Task: estimate the DFT (r2SCAN) result for B$_{7}$P$_{2}$Bi$_{3}$Sb$_{2}$ (space group R3m, No. 160) (at 7.5 gigapascals).
Answer: lattice constant a 3.572 Å, lattice constant c 61.53 Å, density 7.384 g/cm³, mean distance to the nearest neighbour 2.117 Å, shortest distance from Bi to its first shell of neighbours 2.237 Å and longest distance from Bi to its first shell of neighbours 2.341 Å

Q: What does hybrid DFT (HSE06) give for AgPS (space group Pnma) (+2.4% biaxial strain in the (001) plane, other dimensions held)?
A: The calculated smallest direct gap is 0.914 eV, the energy relative to the unstrained cell is 8.636 meV/atom and the mean in-plane stress, positive in tension is 2.554 GPa.

Task: estimate the DFT (PBEsol) result for Nb$_{3}$Ru (space group Fm$\bar{3}$m, No. 225).
Answer: phonon-limited resistivity at 300 K 8.7 μΩ cm

Q: What does PET-OMAD-S (machine-learned potential) give for ScAlN2 (space group P3m1)?
A: The mean lattice thermal conductivity at 300 K is 62.37 W/(m K), the lattice thermal conductivity across the c axis at 300 K is 72.89 W/(m K), the lattice thermal conductivity along the c axis at 300 K is 41.33 W/(m K) and the mean lattice thermal conductivity at 300 K with a single isotope of each element is 62.40 W/(m K).

Task: estimate the MN15-L result for Y$_{3}$Rh$_{2}$In (space group P4/mmm, No. 123).
Answer: calculated band gap 0.00 eV

Q: What does DFT (PBEsol) give for Li$_{2}$Na$_{2}$ZrS$_{3}$Se (space group P1, No. 1) (remark: doubtful: it relaxed to a cell whose proportions differ from the given one's by over 8%; without LO-TO splitting)?
A: The highest zone-center phonon is 388 cm⁻¹.

Task: estimate the DFT (PBEsol) result for MgCdSi$_{2}$As$_{4}$ (space group I$\bar{4}$, No. 82) ([110] axis strained uniaxially by -2.4%).
Answer: energy relative to the unstrained cell 3.287 meV/atom and uniaxial stress, positive in tension -1.885 GPa

Q: What does DFT (PBEsol) give for Ag$_{2}$ZnSiO$_{4}$ (space group I$\bar{4}$, No. 82) (remark: doubtful: the gap is so narrow that the bands may be inverted)?
A: The hole mass (harmonic mean over directions) is 2.078 m_e.

Q: What does DFT-LDA give for LaAlSb$_{2}$S$_{6}$ (space group R3m, No. 160)?
A: The calculated smallest direct gap is 0.700 eV.

Task: estimate the AM05 result for Au$_{2}$Ag$_{8}$InSn (space group Cm, No. 8).
Answer: density of states within about 0.4 eV of the Fermi level 0.273 states/eV per atom

Q: What does PET-OMAD-S (machine-learned potential) give for Sc$_{5}$SbBi$_{4}$ (space group Immm, No. 71)?
A: The volume is 25.8 Å³ per atom.

Task: estimate the DFT (PBEsol) result for CsPN$_{2}$ (space group Fd$\bar{3}$m, No. 227) (remark: doubtful).
Answer: hole mass (harmonic mean over directions) 0.687 m_e

Task: estimate the DFT (r2SCAN) result for BeCdZn2S4 (space group R3m) (-3% biaxial strain in the (0001) plane).
Answer: lowest optical phonon at the zone centre (negative if imaginary) 39.01 cm⁻¹, mean electronic relative permittivity 5.471 and long-wavelength refractive index (mean over directions) 2.339

Task: estimate the DFT (PBEsol) result for Sr4O2I3Br (space group Cm).
Answer: transverse speed of sound in a polycrystal 1.425 km/s and elastic Debye temperature 154.1 K

Q: What does MS-PBEl give for Ca3AuN (space group Pm-3m) (-2.4% uniaxial strain along [001])?
A: The density of states within about 0.2 eV of the Fermi level is 0.529 states/eV per atom, the energy relative to the unstrained cell is 4.699 meV/atom and the uniaxial stress, positive in tension is -2.588 GPa.

Q: What does DFT (PBEsol) give for CaAlGa$_{3}$ (space group I$\bar{4}$m2, No. 119) (remark: without LO-TO splitting)?
A: The highest zone-center phonon is 271 cm⁻¹.

Task: estimate the DFT (r2SCAN) result for Al$_{3}$Ga$_{2}$Sb$_{2}$As$_{3}$ (space group Cm, No. 8) ((001) plane strained biaxially by +1%, remaining dimensions unchanged).
Answer: calculated smallest direct gap 1.316 eV

Q: What does HSE06@PBE give for LiBeAs (space group P4/nmm, No. 129) ((100) in-plane biaxial strain of +3%)?
A: The calculated smallest direct gap is 1.728 eV.

Q: What does vdW-DF-cx give for Ta$_{2}$NbIn (space group P4/mmm, No. 123) (constrained to the Zr$_{2}$NbIn lattice)?
A: The density of states within about 0.2 eV of the Fermi level is 0.577 states/eV per atom.

Q: What does HSE06+D3(BJ) give for Al4Se3S3 (space group Cm)?
A: The bulk modulus is 50 GPa.

Q: What does DFT (r2SCAN) give for CdAu$_{2}$Al (space group P4/mmm, No. 123)?
A: The resistivity times mean free path, ρλ (in the basal plane) is 10.62 10⁻¹⁶ Ω m² and the resistivity times mean free path, ρλ (along c) is 10.57 10⁻¹⁶ Ω m².

Q: What does r2SCAN+D3(BJ)-ATM+SOC give for InGa$_{2}$BAs$_{2}$P$_{2}$ (space group Cm, No. 8)?
A: The formation energy is -0.23 eV per atom.

Task: estimate the DFT (PBEsol) result for Ba$_{3}$Lu$_{2}$O$_{7}$ (space group I4/mmm, No. 139) ((110) plane strained biaxially by +2%, remaining dimensions unchanged) (remark: without LO-TO splitting).
Answer: highest zone-center phonon 510 cm⁻¹

Task: estimate the N12-SX result for In$_{2}$TaNbO$_{8}$ (space group P2, No. 3) ((010) in-plane biaxial strain of -1.5%).
Answer: calculated smallest direct gap 5.375 eV

Task: estimate the DSH result for Cd2MnI5Cl (space group Cm) (-3% uniaxial strain along [100]).
Answer: calculated band gap 3.76 eV

Q: What does DFT (PBEsol) give for Ta$_{3}$CrRu$_{4}$ (space group Im$\bar{3}$m, No. 229)?
A: The magnetic moment is 0.49 μB per atom.

Task: estimate the PET-MAD-S 1.6 (machine-learned potential) result for Mg$_{3}$Zn$_{2}$Se$_{5}$ (space group I$\bar{4}$m2, No. 119).
Answer: lowest optical phonon at the zone centre (negative if imaginary) 50.44 cm⁻¹

Task: estimate the PET-OMAD-S (machine-learned potential) result for NbAl (space group Pnma, No. 62).
Answer: formation energy -0.24 eV per atom

Task: estimate the DFT (r2SCAN) result for Cs$_{2}$AgAs (space group Cmcm, No. 63).
Answer: longest distance from Ag to its first shell of neighbours 2.541 Å

Q: What does DFT (r2SCAN) give for CaMgPt$_{2}$Al (space group I$\bar{4}$m2, No. 119)?
A: The density of states within about 0.2 eV of the Fermi level is 0.386 states/eV per atom.

Q: What does DFT (PBEsol) give for SrMgS$_{4}$ (space group I222, No. 23) (remark: without LO-TO splitting)?
A: The highest zone-center phonon is 454 cm⁻¹.

Task: estimate the DFT (PBEsol) result for MgSe (magnesium selenide) (space group P4$_{2}$/mnm, No. 136).
Answer: formation energy -1.19 eV per atom
As measured, MgSe (phase not stated) has a formation enthalpy of -65.2 kcal/mol (298 K).